Calculated properties

- Au [Fm-3m], free-standing 0.87 nm diameter [100] nanowire, 14 atoms in one repeat length: RPBE on rescaled r2SCAN geometries (remark: partly reconstructed from the ideal cut) DOS at E_F 0.395 states/(eV atom)
- amorphous indium gallium zinc oxide with an atomic ratio of In:Ga:Zn = 5:1:3, O atom (bonded to 2 In and 2 Zn; 3.59 Å from the defect) at an O vacancy holding one H (charge +1; as H on metal; the missing O was bonded to 3 In and 1 Zn; nearest metals In at 2.0 Å, In at 2.4 Å, In at 2.5 Å, Zn at 2.9 Å and In at 3.4 Å): LAK on r2SCAN geometries (remark: such values missed their lab check; a learned potential made the glass; the structure isn't a minimum in HSE06) ¹⁷O QCC (C_Q) 2.33 MHz
- gaseous AlMe2(CH2Ph)⁻, doublet, anion of: (benzyl)dimethylaluminium: ωB97X-D3(BJ) net atomic charge of aluminum in the Hirshfeld scheme 0.10 e, net charge on each methyl ligand from Hirshfeld population analysis -0.33 e, Hirshfeld charge on the benzyl ligand -0.44 e, Hirshfeld N_α − N_β for the Al atom 0.74, Hirshfeld spin population per CH3 ligand 0.08, Hirshfeld spin population on the benzyl ligand 0.10
- low-density non-crystalline InGaZnO4 (mass density 5.53 g/cm³), O atom (bonded to 2 In and 1 Ga; 2.87 Å from the defect) at interstitial H (charge -1; as a hydroxyl; nearest metals Ga at 2.6 Å, Ga at 2.7 Å, Zn at 2.8 Å, In at 2.9 Å and In at 3.0 Å): HSE06 on r2SCAN geometries (remark: such values missed their lab check; a learned potential made the glass; metals trap two of the electrons, and in HSE06 such forms are almost never as stable as charge +1; includes a lasting rearrangement of the glass) ¹⁷O QCC (C_Q) 5.14 MHz